Calculated properties

Ge<sub>3</sub>Si<sub>2</sub>Sn [Cm, #8], Sn<sub>i</sub>[0] center, 36-atom host supercell
functional: DFT-PBEsol
calculated energy gap between occupied and unoccupied states: 0.000 eV

GeSb<sub>2</sub>Se<sub>4</sub> [R3m, #160], In<sub>Ge</sub> center, In doping level: 14.3%
functional: rVV10
calculated energy gap between occupied and unoccupied states: 0.000 eV